Simulation summary

Compound, Symmetry, System, Theory, Remark, Result
HfSnO₄, P-42₁m, -, LAK, doubtful: it includes the strain energy of another functional's geometry, formation enthalpy -2.96 eV/atom
ordered Cd₀.₂₅Mg₀.₇₅Te, R3m, -, r2SCAN, without LO-TO splitting, highest Γ-point phonon frequency 277 cm⁻¹
SC16 gallium monoarsenide, -, +1.5% biaxial strain in the (111) plane, PBEsol, "doubtful: differences from other cells or methods may come from unequal k-meshes, smearings or other settings", lowest optical phonon frequency at Γ (imaginary shown as negative) 60.03 cm⁻¹
LuMoN₃, Ama2, -, PBEsol, -, lowest optical phonon frequency at Γ (imaginary shown as negative) 72.44 cm⁻¹; one-third of the trace of the high-frequency dielectric tensor 9.037; mean κ_lat (T = 300 K) 5.163 W/m-K; Tr(κL)/3 at 300 K with zero isotopic mass variance 5.191 W/m-K; n∞ (orientational average) 3.006
Sc₂GeSe₄, Fd-3m, -, LDA, -, formation enthalpy -1.24 eV/atom
Hf₄Nb₄ZnIn, Cmmm, -, AM05, doubtful: it includes the strain energy of another functional's geometry, ΔH_mix relative to Hf₂Nb₂In (I4/mmm) and Hf₂Nb₂Zn (I4/mmm) 10.24 meV per atom
KLiMgTe₂, I-4m2, -, RS-DDH, -, calculated bandgap 3.40 eV
PbSi₇C₂Ge₆, Imm2, +1.6% uniaxial strain along [001], LDA, -, calculated bandgap 0.00 eV